DFT results

the Ta-Ti-Rh-Cu compound Ta3TiRh4Cu16 in P-43m, #215 (at 4 GPa) was studied in BEEF-vdW, where its density of states within about 0.4 eV of the Fermi energy equals 0.463 states/eV per atom.
the sodium palladium chloride Na2PdCl6 in R-3, #148 was studied in r2SCAN-L (remark: doubtful: it includes the strain energy of another functional's geometry), where its formation energy equals -1.22 eV/atom.